Calculated properties

When wurtzite Al0.67Sc0.33N with Y on 16.7% of the cation sites (stress-free, one quasi-random Al24Sc16Y8N48 cell, lowest unconstrained path found for polarization reversal in 48 formula units) is calculated with LDA (remark: not checked against measurements), the polarization reversal barrier is 38.5 meV per formula unit.